With PBEsol, we obtain for Ni2AgCu3 [P4/mmm] a V/N of 11.9 A^3/atom.
Calculations on Cu3Ag [C2/m] with PBEsol (remark: doubtful: it relaxed to a cell whose proportions differ from the given one's by over 8%) yield a V/N of 12.7 A^3/atom.
With SevenNet-0 (machine-learned potential), we obtain for Nb2Pd2Pt [Cmcm] a V/N of 16.6 A^3/atom.
With PET-MAD-S 1.6 (machine-learned potential), we obtain for La2AgZn [Pm] (remark: doubtful: it relaxed to a cell whose proportions differ from the given one's by over 8%) a V/N of 27.8 A^3/atom.
With r2SCAN, we obtain for BaMgCu2 [R-3m] a V/N of 24.8 A^3/atom.
With optPBE-vdW, we obtain for Cu3ScIn2O6 [C2/m] a V/N of 14.0 A^3/atom.
With PET-OMat-S (machine-learned potential), we obtain for Al6B2N2As5P [P1] a V/N of 17.3 A^3/atom.
With PET-OMat-S (machine-learned potential), we obtain for ordered Zn0.25Cd0.75SiAs2 [C2] a V/N of 24.2 A^3/atom.
Calculations on Ag2Ga2SO3 [C2] with HSE06 yield a V/N of 15.4 A^3/atom.
Calculations on MgSc2Sn2 [P4/mbm] with WC yield a V/N of 22.8 A^3/atom.
Calculations on LiAlSiGeO6 [P2] with PBEsol yield a V/N of 14.0 A^3/atom.
Calculations on ZnSi2O5 [Cmcm] with r2SCAN yield a V/N of 9.6 A^3/atom.